DFT results

compound & theory & remark & magnetic moment [μ_B/atom] \\
\hline
B2 CuZr & revPBE & doubtful & 0.21 \\